[CCSD(T)//ωB97X-D3(BJ)] gas-phase ion-pair formation e⁻ + SiMeI3 → SiMeI2⁺ + I⁻ + e⁻ (remark: not checked against measurements): thermochemical threshold energy at 0 K = 7.00 eV